Simulation summary

Task: estimate the r2SCAN result for a neutral Ga-on-In antisite (site 2 of 3) in In3Ga4AlSb8 in Pm (32-atom cell).
Answer: mean outward shift of the defect site's first shell of neighbours -0.112 Å and largest shift of a host atom 0.124 Å

Q: What does r2SCAN give for neutral Sc on the Al site in Sc2MoAl3 in R-3m, no. 166 (24-atom supercell)?
A: The mean outward shift of the defect site's first shell of neighbours is 0.051 Å and the largest shift of a host atom is 0.068 Å.

Task: estimate the r2SCAN result for a neutral vacancy on the P sublattice (site 3 of 7) in InGa2Al4P7 in Imm2, no. 44 (28-atom supercell).
Answer: mean outward shift of the defect site's first shell of neighbours -0.104 Å and largest shift of a host atom 0.891 Å

Q: What does r2SCAN give for a neutral P vacancy (site 3 of 6) in AlB7P6As2 in P3m1 (48-atom cell)?
A: The mean outward shift of the defect site's first shell of neighbours is 0.247 Å and the largest shift of a host atom is 0.295 Å.

Task: estimate the r2SCAN result for a neutral La vacancy in LaRhSn3 in I4mm (25-atom cell).
Answer: mean outward shift of the defect site's first shell of neighbours -0.035 Å and largest shift of a host atom 0.145 Å

Q: What does r2SCAN give for a neutral vacancy on the Cl sublattice (site 2 of 2) in Cs2TaOCl5 in I4mm, no. 107 (36-atom supercell)?
A: The mean outward shift of the defect site's first shell of neighbours is 0.012 Å and the largest shift of a host atom is 1.357 Å.

Task: estimate the r2SCAN result for a neutral Ga vacancy (site 1 of 3) in Ba2PdZn3Ga4 in P-4m2 (30-atom cell).
Answer: mean outward shift of the defect site's first shell of neighbours 0.061 Å and largest shift of a host atom 0.282 Å

Q: What does r2SCAN give for a neutral vacancy on the Ge sublattice (next to 3 Hf and 6 Pt) in HfPtGe in P31m, no. 157 (27-atom supercell)?
A: The mean outward shift of the defect site's first shell of neighbours is -0.155 Å and the largest shift of a host atom is 0.387 Å.

Q: What does r2SCAN give for neutral Mg on the Ru site in MgRu2Ge2 in P4/mbm, no. 127 (30-atom supercell)?
A: The mean outward shift of the defect site's first shell of neighbours is 0.135 Å and the largest shift of a host atom is 0.159 Å.

Q: What does r2SCAN give for neutral Mg on the Pb site (next to 2 S and 4 Se) in MgPbSSe in P2/m, no. 10 (32-atom supercell)?
A: The mean outward shift of the defect site's first shell of neighbours is -0.214 Å and the largest shift of a host atom is 0.469 Å.

Q: What does r2SCAN give for a neutral vacancy on the C sublattice (next to 5 Hf and 1 Zr) in Hf3ZrC4 in P4/mmm, no. 123 (32-atom supercell)?
A: The mean outward shift of the defect site's first shell of neighbours is 0.074 Å and the largest shift of a host atom is 0.076 Å.

Q: What does r2SCAN give for a neutral vacancy on the Cu sublattice (next to 10 Au and 2 Cu) in Au13Cu3 in Amm2, no. 38 (32-atom supercell)?
A: The mean outward shift of the defect site's first shell of neighbours is -0.011 Å and the largest shift of a host atom is 0.031 Å.

Q: What does r2SCAN give for a neutral vacancy on the Na sublattice in CaIrO3-type NaZnF3 (30-atom supercell)?
A: The mean outward shift of the defect site's first shell of neighbours is 0.100 Å and the largest shift of a host atom is 0.141 Å.

Task: estimate the r2SCAN result for neutral Rh on the Sn site in RhSn4 in C2/m, no. 12 (30-atom supercell).
Answer: mean outward shift of the defect site's first shell of neighbours 0.260 Å and largest shift of a host atom 1.104 Å

Task: estimate the r2SCAN result for a neutral vacancy on the O sublattice (site 1 of 3) in Sr2ZrTaO6 in P-1, no. 2 (30-atom supercell).
Answer: mean outward shift of the defect site's first shell of neighbours -0.143 Å and largest shift of a host atom 0.250 Å

Task: estimate the r2SCAN result for neutral S on the Se site (site 1 of 4) in Cd6SSe4Te in Cm, no. 8 (36-atom supercell).
Answer: mean outward shift of the defect site's first shell of neighbours -0.086 Å and largest shift of a host atom 0.095 Å

Q: What does r2SCAN give for a neutral vacancy on the S sublattice (next to 2 Sn and 1 Zr) in HfZrSn2S8 in C2/m, no. 12 (24-atom supercell)?
A: The mean outward shift of the defect site's first shell of neighbours is 0.183 Å and the largest shift of a host atom is 0.457 Å.

Task: estimate the r2SCAN result for a neutral vacancy on the Zn sublattice (site 2 of 3) in HgZn3Te4 in Pm, no. 6 (32-atom supercell).
Answer: mean outward shift of the defect site's first shell of neighbours -0.109 Å and largest shift of a host atom 0.159 Å

Task: estimate the r2SCAN result for a neutral Cl vacancy in K2PdF3Cl in Amm2 (28-atom cell).
Answer: mean outward shift of the defect site's first shell of neighbours -0.020 Å and largest shift of a host atom 0.291 Å

Task: estimate the r2SCAN result for a neutral vacancy on the K sublattice in KAgO2 in Pmmm, no. 47 (32-atom supercell).
Answer: mean outward shift of the defect site's first shell of neighbours -0.033 Å and largest shift of a host atom 0.472 Å

Q: What does r2SCAN give for a neutral La vacancy in La2Ir4RhGe3 in P-4m2 (30-atom cell)?
A: The mean outward shift of the defect site's first shell of neighbours is -0.027 Å and the largest shift of a host atom is 0.088 Å.

Task: estimate the r2SCAN result for a neutral vacancy on the Ru sublattice in La5Ru2Zn in Fmmm, no. 69 (32-atom supercell).
Answer: mean outward shift of the defect site's first shell of neighbours 0.105 Å and largest shift of a host atom 0.215 Å

Task: estimate the r2SCAN result for a neutral vacancy on the Fe sublattice in TiVFeCo in F-43m, no. 216 (32-atom supercell) (remark: doubtful).
Answer: mean outward shift of the defect site's first shell of neighbours -0.117 Å and largest shift of a host atom 0.175 Å

Task: estimate the r2SCAN result for a neutral vacancy on the Cd sublattice in MgCdZn4S6 in R3m, no. 160 (48-atom supercell).
Answer: mean outward shift of the defect site's first shell of neighbours -0.188 Å and largest shift of a host atom 0.212 Å